Simulation summary

Calculations on the reaction Si-O + HCl → Si-Cl + H-O of one molecule with one Si-O bond in amorphous-phase Si4O5N2 (at one 1.61 Å bond picked as typical, with the attacked Si bonded to 2 O and 2 N, and the leaving O to 2 Si at an angle of 167° to the bond) with PBE0-D3(BJ) on r2SCAN+rVV10 geometries (remark: not checked against measurements; a learned potential made the glass) yield a pre-reaction complex (PRC) formation energy from the free gas molecule and the empty glass host of 0.47 eV.
Calculations on the reaction Zn-O + NH3 → Zn-NH2 + H-O of one molecule with one Zn-O bond in amorphous ZnSnO3 (at one 1.91 Å bond picked as typical, with the attacked Zn bonded to 4 O, and the leaving O to 2 Zn and 1 Sn at angles of 103° and 117° to the bond) with r2SCAN+rVV10 (remark: not checked against measurements; a learned potential made the glass; other bonds change too; the search is unsure in glasses with a metal; includes a lasting rearrangement of the glass) yield a pre-reaction complex (PRC) formation energy from the free gas molecule and the empty glass host of 1.46 eV.
With r2SCAN+rVV10, we obtain for the reaction Si-Si + HCl → Si-Cl + H-Si of one molecule with one Si-Si bond in amorphous H12Si108 (a-Si:H, 10 at.% H) (at one 2.41 Å bond picked as typical, with the attacked Si bonded to 4 Si, and the leaving Si to 4 Si at angles of 90°, 107° and 118° to the bond) (remark: not checked against measurements; a learned potential made the glass; some cells of the glass have a lower form) a pre-reaction complex (PRC) formation energy from the free gas molecule and the empty glass host of 0.33 eV.
With PBE0-D3(BJ) on r2SCAN+rVV10 geometries, we obtain for the reaction Si-Si + H2 → Si-H + H-Si of one molecule with one Si-Si bond in amorphous SiOₓ with x = 1.75 (modelled as Si40O70) (at one 2.37 Å bond picked for a low transition state and for a low product, with the attacked Si bonded to 3 O and 1 Si, and the leaving Si to 3 O and 1 Si at angles of 107°, 110° and 112° to the bond) (remark: not checked against measurements; the glass is a bond-switching model) a pre-reaction complex (PRC) formation energy from the free gas molecule and the empty glass host of -0.14 eV.
With r2SCAN+rVV10, we obtain for the reaction P-O + HCl → P-Cl + H-O of one molecule with one P-O bond in borophosphosilicate glass with three B and two P to 14 Si (modelled as Si28B6P4O75) (at one 1.57 Å bond picked as typical, with the attacked P bonded to 4 O, and the leaving O to 1 P and 1 Si at an angle of 123° to the bond) (remark: not checked against measurements; the glass is a bond-switching model) a pre-reaction complex (PRC) formation energy from the free gas molecule and the empty glass host of -0.51 eV.
Calculations on the reaction Si-O + NH3 → Si-NH2 + H-O of one molecule with one Si-O bond in amorphous-phase ZrSiO4 (at one 1.64 Å bond picked as typical, with the attacked Si bonded to 4 O, and the leaving O to 2 Si at an angle of 120° to the bond) with r2SCAN on r2SCAN+rVV10 geometries (remark: not checked against measurements; a learned potential made the glass; other bonds change too; the search is unsure in glasses with a metal) yield a pre-reaction complex (PRC) formation energy from the free gas molecule and the empty glass host of -0.30 eV.
Calculations on the reaction Al-N + NH3 → Al-NH2 + H-N of one molecule with one Al-N bond in amorphous Al3O3N (at one 1.88 Å bond picked for a low transition state and for a low product, with the attacked Al bonded to 4 O and 1 N, and the leaving N to 4 Al at angles of 89°, 109° and 110° to the bond) with rev-vdW-DF2 on r2SCAN+rVV10 geometries (remark: not checked against measurements; a learned potential made the glass; other bonds change too; the search is unsure in glasses with a metal) yield a pre-reaction complex (PRC) formation energy from the free gas molecule and the empty glass host of 0.68 eV.
Calculations on the reaction Nb-O + H2S → Nb-SH + H-O of one molecule with one Nb-O bond in amorphous-phase Nb2O5 (at one 1.83 Å bond picked for a low product, with the attacked Nb bonded to 5 O, and the leaving O to 2 Nb at an angle of 109° to the bond) with r2SCAN+rVV10 (remark: not checked against measurements; a learned potential made the glass; the search is unsure in glasses with a metal) yield a pre-reaction complex (PRC) formation energy from the free gas molecule and the empty glass host of -0.25 eV.
With PBE0-D3(BJ) on r2SCAN+rVV10 geometries, we obtain for the reaction As-Se + H2 → As-H + H-Se of one molecule with one As-Se bond in amorphous-phase As2Se3 (at one 2.44 Å bond picked for a low transition state, with the attacked As bonded to 3 Se, and the leaving Se to 2 As at an angle of 84° to the bond) (remark: not checked against measurements; a learned potential made the glass) a pre-reaction complex (PRC) formation energy from the free gas molecule and the empty glass host of 0.16 eV.
With r2SCAN on r2SCAN+rVV10 geometries, we obtain for the reaction Si-O + HF → Si-F + H-O of one molecule with one Si-O bond in amorphous-phase Y2Si2O7 (at one 1.64 Å bond picked as typical, with the attacked Si bonded to 4 O, and the leaving O to 2 Si at an angle of 134° to the bond) (remark: not checked against measurements; a learned potential made the glass; other bonds change too; the search is unsure in glasses with a metal) a pre-reaction complex (PRC) formation energy from the free gas molecule and the empty glass host of 1.06 eV.
With rev-vdW-DF2 on r2SCAN+rVV10 geometries, we obtain for the reaction Ge-S + HBr → Ge-Br + H-S of one molecule with one Ge-S bond in amorphous-phase GeS2 (at one 2.21 Å bond picked as typical, with the attacked Ge bonded to 4 S, and the leaving S to 2 Ge at an angle of 98° to the bond) (remark: not checked against measurements; a learned potential made the glass) a pre-reaction complex (PRC) formation energy from the free gas molecule and the empty glass host of 0.35 eV.
Calculations on the reaction Si-C + HCl → Si-Cl + H-C of one molecule with one Si-C bond in Si42C10O64 model of amorphous silicon oxycarbide containing 9 at.% carbon and no hydrogen (at one 1.88 Å bond picked for a low product, with the attacked Si bonded to 3 O and 1 C, and the leaving C to 4 Si at angles of 108°, 110° and 128° to the bond) with PBE0-D3(BJ) on r2SCAN+rVV10 geometries (remark: not checked against measurements; the glass is a bond-switching model) yield a pre-reaction complex (PRC) formation energy from the free gas molecule and the empty glass host of -0.44 eV.